DFT results

initially unpassivated iridium (100) surface with chlorine adsorbed to an areal density of 3.4 atoms/nm², removal of one surface atom as Ir(g), cell area 1.18 nm² | RPBE//r2SCAN+rVV10 (remark: not checked against measurements; an upper bound) | removal energy at the easiest site found, with any ligands taken from the surface: 6.54 eV
initially unpassivated niobium (110) surface with sulfur adsorbed to an areal density of 4.3 atoms/nm², removal of one surface atom as Nb(g), cell area 0.92 nm² | r2SCAN+rVV10 (remark: not checked against measurements; an upper bound) | removal energy at the easiest site found, with any ligands taken from the surface: 7.98 eV
hydroxylated m-ZrO$_2$(001) (7.5 bridging OH/nm²) after adsorption of 7.5 HF/nm², removal of one surface atom as H2O(g), cell area 1.07 nm² | rev-vdW-DF2//r2SCAN+rVV10 (remark: not checked against measurements; a rebuilt layer, which a real surface needn't reach; an upper bound) | removal energy at the easiest site found, with any ligands taken from the surface: 0.92 eV
Si$_{0.5}$Ge$_{0.5}$(100) p(2×2) buckled-dimer surface with 3.3 O atoms nm⁻² adsorbed on the initially clean surface, removal of one surface atom as GeO(g), cell area 1.23 nm² | HSE06//r2SCAN+rVV10 (remark: not checked against measurements; a rebuilt layer, which a real surface needn't reach; an upper bound; one random arrangement of the alloy) | removal energy at the easiest site found, with any ligands taken from the surface: 4.66 eV
initially bare Al(100), after adsorbing 18.9 N per nm², removal of one surface atom as Al(g), 1.27 nm² cell | RPBE//r2SCAN+rVV10 (remark: not checked against measurements; a rebuilt layer, which a real surface needn't reach; an upper bound) | removal energy at the easiest site found, with any ligands taken from the surface: 3.30 eV
H-passivated 4H-SiC(000-1), one H on each outermost C, after 1.0 HCl per nm² have been taken up, removal of one surface atom as SiCl(g), cell area 0.98 nm² | rev-vdW-DF2//r2SCAN+rVV10 (remark: not checked against measurements; a rebuilt layer, which a real surface needn't reach; an upper bound; on the hexagonally stacked one of this polytype's two terraces) | removal energy at the easiest site found, with any ligands taken from the surface: 8.80 eV
H-terminated Ge(111) (one H per top Ge atom) with 3.2 H per nm² additionally adsorbed, removal of one surface atom as GeH3(g), cell area 1.25 nm² | HSE06//r2SCAN+rVV10 (remark: not checked against measurements; a rebuilt layer, which a real surface needn't reach; an upper bound) | removal energy at the easiest site found, with any ligands taken from the surface: 2.84 eV
initially unpassivated ruthenium (10-10) surface with nitrogen adsorbed to an areal density of 8.7 atoms/nm², removal of one surface atom as Ru(g), cell area 0.92 nm² | rev-vdW-DF2//r2SCAN+rVV10 (remark: not checked against measurements; an upper bound; its electronic state is in doubt; r2SCAN+rVV10's magnetism here may be an artefact) | removal energy at the easiest site found, with any ligands taken from the surface: 8.14 eV
SrO-terminated tetragonal SrTiO$_3$(001), initially bare, with 7.4 O per nm² each replaced by 2 Cl, removal of one surface atom as SrCl2(g), cell area 1.21 nm² | r2SCAN+rVV10 (remark: not checked against measurements; a rebuilt layer, which a real surface needn't reach; an upper bound) | removal energy at the easiest site found, with any ligands taken from the surface: 4.05 eV
α-quartz SiO$_2$(0001) slab with 9.7 F per nm² and 2.8 adsorbed HF per nm², removal of one surface atom as H2O(g), cell area 1.44 nm² | HSE06//r2SCAN+rVV10 (remark: not checked against measurements; a rebuilt layer, which a real surface needn't reach; an upper bound) | removal energy at the easiest site found, with any ligands taken from the surface: 0.55 eV
restructured form of adsorbate-free C54-TiSi$_2$(001) after adsorbing 5.1 I per nm², removal of one surface atom as TiI(g), cell area 1.57 nm² | r2SCAN+rVV10 (remark: not checked against measurements; a rebuilt layer, which a real surface needn't reach; an upper bound) | removal energy at the easiest site found, with any ligands taken from the surface: 6.18 eV
initially bare In0.5Ga0.5As(110), after adsorbing 8.2 Cl per nm², removal of one surface atom as GaCl3(g), 1.46 nm² cell | r2SCAN+rVV10 (remark: not checked against measurements; a rebuilt layer, which a real surface needn't reach; an upper bound; the alloy is an ordered stand-in) | removal energy at the easiest site found, with any ligands taken from the surface: 2.29 eV
β-Si$_3$N$_4$(0001) with 6.0 OH and 6.0 NH per nm², after adsorbing 0.7 HCl per nm², removal of one surface atom as NH3(g), cell area 1.50 nm² | rev-vdW-DF2//r2SCAN+rVV10 (remark: not checked against measurements; an upper bound; the starting surface has a lower form) | removal energy at the easiest site found, with any ligands taken from the surface: 4.24 eV
initially clean ZrN(100) after O-for-N substitution at 7.2 nm⁻², removal of one surface atom as ZrO2(g), cell area 0.84 nm² | r2SCAN+rVV10 (remark: not checked against measurements; an upper bound) | removal energy at the easiest site found, with any ligands taken from the surface: 8.59 eV
hydroxylated MgO(111) with 9.8 of its 13.1 bridging OH groups per nm² replaced by Cl, removal of one surface atom as MgCl2(g), cell area 0.92 nm² | rev-vdW-DF2//r2SCAN+rVV10 (remark: not checked against measurements; a rebuilt layer, which a real surface needn't reach; an upper bound) | removal energy at the easiest site found, with any ligands taken from the surface: 3.04 eV
initially unpassivated silver (100) surface with oxygen adsorbed to an areal density of 24.1 atoms/nm², removal of one surface atom as AgO(g), cell area 1.33 nm² | r2SCAN+rVV10 (remark: not checked against measurements; a rebuilt layer, which a real surface needn't reach; an upper bound; the slab may be too thin) | removal energy at the easiest site found, with any ligands taken from the surface: 4.75 eV
initially bare GaAs(110), after adsorbing 4.4 F per nm², removal of one surface atom as GaF(g), 1.35 nm² cell | r2SCAN+rVV10 (remark: not checked against measurements; a rebuilt layer, which a real surface needn't reach; an upper bound) | removal energy at the easiest site found, with any ligands taken from the surface: 3.22 eV
HBr-adsorbed rutile TiO$_2$(110) (surface density 5.2 HBr nm⁻², no preadsorbed species), removal of one surface atom as H2O(g), cell area 1.15 nm² | rev-vdW-DF2//r2SCAN+rVV10 (remark: not checked against measurements; a rebuilt layer, which a real surface needn't reach; an upper bound; sensitive to the slab's thickness) | removal energy at the easiest site found, with any ligands taken from the surface: 0.94 eV
initially clean NbN(100) after O-for-N substitution at 10.3 nm⁻², removal of one surface atom as NbO2(g), cell area 0.78 nm² | RPBE//r2SCAN+rVV10 (remark: not checked against measurements; a rebuilt layer, which a real surface needn't reach; an upper bound) | removal energy at the easiest site found, with any ligands taken from the surface: 4.77 eV